Computed values

Within DFT (PBEsol), Mn3Sb2 in R-3m, no. 166 is found to have a cell parameter a of 5.307 Å, a c-axis lattice parameter of 19.67 Å, a crystal density of 8.480 g/cm^3, a mean distance to the closest neighbouring atom of 2.584 Å and a shortest interatomic distance of 2.548 Å.

Within optB88-vdW, Hf2ZrCN2 in Immm, no. 71 (remark: doubtful: it includes the strain energy of another functional's geometry) is found to have a heat of formation of -1.84 eV/atom.

A (100) slab of Rb2AuCuTe2 (≈8-Å-thick layer, indices in the ordered crystal's lattice basis) was studied in HISS, where its computed smallest direct gap equals 2.410 eV.

The (010) surface of Sc6ZnSe5 in C2/m (11.4 Å film) was studied in DFT (r2SCAN), where its mean distance to the closest neighbouring atom equals 2.641 Å, its distance between the top and bottom atomic planes of the slab equals 9.871 Å and its shortest interatomic distance equals 2.507 Å.

Within AM05, Zn substituting for Mg (site 5 of 5) in Mg15Co in P-6m2 (1 in 45) (remark: doubtful) is found to have a density of states N(E) averaged over approximately EF ± 0.4 eV of 0.532 states/eV per atom and a total spin moment ms of the cell of 2.962 μ_B.

NbRu3 in I4/mmm, no. 139 was studied in r2SCAN+SOC (remark: doubtful: it includes the strain energy of another functional's geometry), where its heat of formation equals -0.09 eV/atom.

A (100) slab of Tc2P3 (approx. thickness 10 Å, Sb instead of the outermost P) was studied in hybrid DFT (HSE06), where its workfunction equals 4.67 eV.

Within DFT (PBEsol), the point defect Pt_{Pd} (site 1 of 2) in MgPd2Cu in I4/mmm, no. 139 (1 in every 16 substituted) is found to have a density of states N(E) averaged over approximately EF ± 0.4 eV of 0.250 states/eV per atom.

NbW4Mo2 in Fmm2 was studied in r2SCAN+SOC, where its density of states N(E) averaged over approximately EF ± 0.2 eV equals 0.402 states/eV per atom.

Au16Al7Ge in Cmmm, no. 65 (intermediate pair) was studied in PET-OMAD-S (machine-learned potential), where its E_int of the pair (< 0 for attraction) equals -0.024 eV.

CdZn3Se3Te in P3m1, no. 156 was studied in HISS, where its computed smallest direct gap equals 1.040 eV and its mh* (harmonic average over directions) equals 0.341 m0.

Ca4PbGeO8 in Cmmm, no. 65 was studied in DFT (LDA), where its computed band gap Eg equals 1.95 eV.

Within N12, the neutral point defect V_{As} in Ba2GeNAs in P21/m, no. 11 (40-atom simulation cell) is found to have a computed E_LUMO − E_HOMO of 0.000 eV.

Within DFT (LDA), the neutral point defect V_{P} in LiSrP in P63/mmc, no. 194 (24-atom simulation cell) is found to have a computed largest energy gap near the Fermi level of 0.915 eV and a computed E_LUMO − E_HOMO of 0.000 eV.

Within DFT (PBEsol), the (11-20) surface of CoNiCu2 in P-6m2 (7.4 Å film) is found to have an E_surf of 2.33 J m⁻².

Within DFT (PBEsol), the point defect Pb_{Pt} in A15 Mo3Pt in Pm-3n, no. 223 (1 in every 8 substituted) is found to have a density of states N(E) averaged over approximately EF ± 0.4 eV of 0.934 states/eV per atom.

The neutral point defect Au_{i} in AuCu5Sn3Bi3 in P3m1, no. 156 (vs. pure elements, 36 atoms/cell) was studied in hybrid DFT (HSE06) (remark: doubtful: it includes the strain energy of another functional's geometry), where its E_f equals -0.11 eV.

RbLiSnBr5Cl in P1, no. 1 was studied in r2SCAN50, where its computed band gap Eg equals 5.93 eV.

Pt2Cu2Al in R-3m, no. 166 was studied in DFT (r2SCAN), where its density of states N(E) averaged over approximately EF ± 0.4 eV equals 0.533 states/eV per atom.

Within DFT (LDA), the (100) surface of Ti2Ag in I4/mmm, no. 139 (t_film = 4.4 Å) is found to have a density of states N(E) averaged over approximately EF ± 0.2 eV of 1.864 states/eV per atom.

A neutral Mg vacancy in Ba2MgP2 in Ibam (30-atom cell, from the pure elements) was studied in DFT (r2SCAN), where its E_f equals 2.95 eV.

Within SevenNet-0 (machine-learned potential), Zr4AgZn in P4/mmm, no. 123 is found to have a V/N of 21.3 Å³/atom.

Within DFT (r2SCAN), the (110) surface of rubidium aluminate in I-42d, no. 122 (t_film = 7.9 Å) is found to have an ionization potential of 4.92 eV.

Within DFT (PBEsol), Pd8InAl2 in C2/m (remark: without LO-TO splitting) is found to have a highest phonon wavenumber at q = 0 (without LO–TO splitting) of 317 cm⁻¹.